Simulation summary

| Crystal | Space group | Method | Result |
|---|---|---|---|
| tetragonal B1 In1 Ni2 Ru1 | P4/mmm, #123 | r2SCAN | interband ε2 (0.5 eV) 44; interband ε2 (0.75 eV) 32; interband ε2 (1 eV) 27; interband ε2 (1.25 eV) 32; interband ε2 (1.5 eV) 30; interband ε2 (2 eV) 19 |
| ZrRhSi | P-62m | r2SCAN | interband ε2 (0.5 eV) 35; interband ε2 (0.75 eV) 31; interband ε2 (1 eV) 22; interband ε2 (1.25 eV) 25; interband ε2 (1.5 eV) 26; interband ε2 (2 eV) 22 |
| tetragonal Ga1 Ir2 La1 Si1 | I4mm, #107 | r2SCAN | interband ε2 (3 eV) 13; interband ε2 (5 eV) 9.3 |
| HfAuSi | Cmcm | r2SCAN | interband ε2 (3 eV) 20; interband ε2 (5 eV) 11 |